Task: estimate the r²SCAN result for ordered NaHg0.5Cd0.5 [F-43m].
Answer: net magnetic moment μ 0.00 μB per atom

Q: What does r²SCAN give for radium cerium oxide (RaCeO3) [R-3c]?
A: The net magnetic moment μ is 0.00 μB per atom.